Calculations on CuI(110) (F-43m) on Cu2O(110) (Pn-3m) with r2SCAN+rVV10 with HSE06 band edges yield a valence band step from the substrate to the film of 0.66 eV and a conduction band step from the substrate to the film of 1.26 eV.
With r2SCAN with HSE06 band edges, we obtain for ScNi2Ga on ZnO(10-10) (remark: this method failed its lab check) an electron barrier height of -0.18 eV and a hole barrier height of 2.68 eV.
With r2SCAN+rVV10, we obtain for the Sc(0001)/fluorite-structured NiSi2(110) interface an interfacial distance of 2.17 angstrom.
Calculations on the crystalline Ta3VC4/amorphous ZrO2 interface with r²SCAN (remark: a learned potential made the glass) yield a work function of the separated electrode of 3.619 eV and a work of separation W_sep without relaxation of 1.903 J/m².
With r2SCAN+rVV10, we obtain for HfSiO4(110) (I41/amd) covered by YSb(100) (Fm-3m) (remark: this method failed a lab check: work of separation) a work of interfacial separation of 0.76 J/m².
With HSE06, we obtain for Bi in place of As or P at the interface of In0.5Ga0.5P on GaAs(001) (1.56×10¹⁴ per cm²) a ΔE_seg (GaAs bulk → interface) of 0.00 eV, a ΔE_seg (In0.5Ga0.5P bulk → interface) of -0.14 eV, an E(dopant in In0.5Ga0.5P) − E(dopant in GaAs) of 0.14 eV and a shift in band alignment of In0.5Ga0.5P with respect to GaAs of 0.00 eV.
Calculations on InP(100) (F-43m) on ZnSnP2(100) (I-42d), lattice match 3 with r2SCAN+rVV10 with HSE06 band edges (remark: not checked against measurements) yield a valence band step from the substrate to the film of -0.13 eV and a conduction band step from the substrate to the film of -0.46 eV.
Calculations on LaOF(001) (P4/nmm) covered by KMgF3(100) (Pm-3m) with r2SCAN+rVV10 yield a work of interfacial separation of 1.47 J/m², a d_min (film–substrate) of 1.88 angstrom and a dipole-induced potential shift at the interface of -1.88 eV.
Calculations on InAs(110) contacted by RhGe with r2SCAN with HSE06 band edges (remark: this method failed a lab check: a barrier's change between two contacts on one III–V crystal; this method failed a lab check: a barrier's change between two nitrides or other such compounds on Si or Ge) yield an electron barrier height of -0.38 eV and a hole barrier height of 0.63 eV.
Calculations on the Ti(0001)/TiAl-ended antiperovskite-structured Ti3AlN(111) interface with r2SCAN+rVV10 (remark: this method failed its lab check) yield a work of separation (WoS) of 4.50 J/m² and a W_adh (upper limit 2 × metal surface energy) of 4.50 J/m².
Calculations on Pnma SnSe(100) on P3221 SiO2(10-10) with r2SCAN+rVV10 yield a work of interfacial separation of 0.77 J/m², a d_min (film–substrate) of 2.05 angstrom and a dipole-induced potential shift at the interface of -0.96 eV.
Calculations on Pr2O2Te(101) (I4/mmm) covered by HfSe3(101) (P21/m) with r2SCAN+rVV10 yield a work of interfacial separation of 0.57 J/m², a d_min (film–substrate) of 3.03 angstrom and a dipole-induced potential shift at the interface of 2.04 eV.
Calculations on MgTa2O6(101) (P42/mnm) on DyCl3(010) (Cmcm) with r2SCAN+rVV10 with HSE06 band edges (remark: 4f levels left out) yield a valence band step from the substrate to the film of 0.93 eV and a conduction band step from the substrate to the film of 0.59 eV.
Calculations on the crystalline Nb3TiN4/amorphous HfSiO4 interface with r²SCAN (remark: a learned potential made the glass) yield a work function of the separated electrode of 2.835 eV and a work of separation W_sep without relaxation of 1.400 J/m².
Calculations on CdSe(0001) contacted by Ca5Sb3 with r²SCAN yield an interface energy E_int of -1.63 J/m².
Calculations on O-terminated diamond(100) contacted by Ta5B6 with r²SCAN yield an interface energy E_int of -2.80 J/m².